With r2SCAN with HSE06 band edges, we obtain for Ru incorporated on the Ti sublattice in rhombohedral barium titanate [R3m] (in the growth that favours it most) a defect formation energy at the valence band maximum (q = +4) of -4.01 eV, a defect formation energy at the valence band maximum (q = +3) of -3.56 eV, a defect formation energy at the valence band maximum (q = +2) of -2.87 eV, a defect formation energy at the valence band maximum (q = +1) of -1.98 eV, a defect formation energy at the valence band maximum (q = 0) of 0.21 eV and a defect formation energy at the valence band maximum (q = -1) of 2.69 eV.

With r2SCAN+rVV10 with HSE06 band edges, we obtain for Br incorporated on the Se sublattice in Y2TeSe2 [Immm] (in the growth that favours it most) a defect formation energy at the valence band maximum (q = +1) of -1.32 eV and a defect formation energy at the valence band maximum (q = 0) of 0.79 eV.

Calculations on a (311)-oriented surface of CdSe (cadmium selenide) [Fm-3m] (outermost layer a half-occupied layer of Se, subsurface Cd) with r2SCAN meta-GGA yield a half the trace of the surface stress tensor (tensile positive) of 0.3 N/m.

Calculations on a (102)-oriented CaZnSbF surface [P4/nmm] (outermost layer ZnF, subsurface Sb) with r2SCAN meta-GGA yield an E_surf of 0.41 J/m^2.

Calculations on the (1-10) surface of NaP15 [P-1] (ending in half a plane of P over 2 P, 2 P, P, half a plane of P and 2 P) with r2SCAN+rVV10 yield an outward shift δz of outer P atoms with respect to mid-slab of 0.13 Å.

With r2SCAN with HSE06 band edges, we obtain for H in an interstitial position in In2(CN2)3 [R-3c] a (+/-) defect level above the top of the valence band of 2.43 eV and a (+/-) defect level below the bottom of the conduction band of 0.94 eV.

With r2SCAN meta-GGA, we obtain for the (110) surface of Gd5Au2Sb [I4/mcm] (ending in Gd2Sb2 over 2 Gd) a work function Φ of 3.27 eV.

With r2SCAN+rVV10, we obtain for CrTiSe4 [P2/m] a layer thickness d (between outermost atomic centres) of 3.11 Å, a layer-to-layer distance in the crystal of 5.97 Å and a nearest atom-pair distance across the interlayer gap of 3.57 Å.

Calculations on a (210)-oriented BaGaAlTe4 surface [P4/nbm] (outermost layer BaTe (out of BaGaAlTe2), subsurface Te, GaAlTe (out of BaGaAlTe2) and Te) with r2SCAN+rVV10 yield a half the trace of the surface stress tensor (tensile positive) of 0.1 N/m.

Calculations on the O-Hf pair (O_{N}–Hf_{Si}) in β-silicon nitride with r2SCAN meta-GGA yield a lowest energy found at a separation of 3.38 Å relative to the nearest-neighbor pair (charge state +1) of 0.76 eV and a lowest energy found at a separation of 3.91 Å relative to the nearest-neighbor pair (charge state +1) of 0.71 eV.

Calculations on the (100) surface of ThNiSn [F-43m] (ending in ThSn over Ni and, on the other side, ending in Ni over ThSn) with r2SCAN meta-GGA yield a surface energy averaged over both terminations of 1.32 J/m^2 and an azimuthally averaged mean surface stress (tensile > 0) of 0.2 N/m.

With HSE06 hybrid DFT, we obtain for a substitutionally disordered alloy of Ge0.625Sn0.375S [Pnma] an energy gap to the conduction band edge at the Γ point of 1.67 eV, an Ec(k ≈ (0, 0.48, 0.09)) − E_VBM of 1.68 eV and an Ec(k ≈ (0, 0.38, 0.22)) − E_VBM of 1.75 eV.

Calculations on a dilute O solute on N's site in WC-type NbN [P-6m2] with r2SCAN meta-GGA (remark: with a chemical potential of -2.17 eV for the replaced atom) yield a solution energy relative to the elemental solute of -3.50 eV.

With HSE06 hybrid DFT, we obtain for a (010)-oriented AgInTeSe surface [Cc] (outermost layer Ag, subsurface InTeSe, from the bulk band edges) an ionization potential of 5.65 eV.

Calculations on As incorporated on the Si sublattice in SiC (silicon carbide) [P63mc] (site 2b at 1/3 2/3 0.31) with r2SCAN with HSE06 band edges (remark: further charges may be stable) yield a (+/0) defect level above the top of the valence band of 2.80 eV and a (+/0) defect level below the bottom of the conduction band of 0.07 eV. In experiments on SiC (4H, P63mc), the defect level below the conduction band is 127 meV (for As, donor, cubic site).

Calculations on the (101) surface of AgAlTeSe [I212121] (ending in Ag over Se, from the bulk band edges) with HSE06 hybrid DFT yield an ionization potential of 5.94 eV.